{"formula": "CdHgPCl", "sg": "P3m1", "xc": "HSE06 hybrid DFT", "calculated minimum vertical band gap [eV]": 0.163}
{"formula": "MgCd3S4 (magnesium cadmium sulfide)", "sg": "R3m", "case": "+2.4% uniaxial strain along [0001]", "xc": "DFT (PBE)", "calculated minimum vertical band gap [eV]": 1.532}